First-principles data

Within HSE06, with the vacuum from r²SCAN+rVV10, a (001)-oriented surface of zavaritskite (BiOF) is found to have an ionisation energy by HSE06 at the most stable face of 7.35 eV and an electron affinity by HSE06 of 2.82 eV.
the (110) TlSe-type TlInS$_2$ surface was studied in HSE06, with the vacuum from r²SCAN+rVV10, where its ionisation energy by HSE06 at the most stable face equals 4.75 eV and its electron affinity by HSE06 equals 3.36 eV.